Calculated properties

r²SCAN gives V_Ca× in Ag3 Ca2 Mg1 in No. 11 a vacancy-induced change in total magnetic moment of 0.00 μ_B. r²SCAN predicts that V_O× in Er1 Na1 O6 Ti2 in No. 31 (remark: 4f moments left out) has a vacancy-induced change in total magnetic moment of 1.47 μ_B. r²SCAN gives V_N× in La1 N2 in No. 15 a vacancy-induced change in total magnetic moment of 0.00 μ_B. r²SCAN gives V_Ag× in Ag1 Cd1 Ga1 Te3 in No. 20 a vacancy-induced change in total magnetic moment of 0.00 μ_B.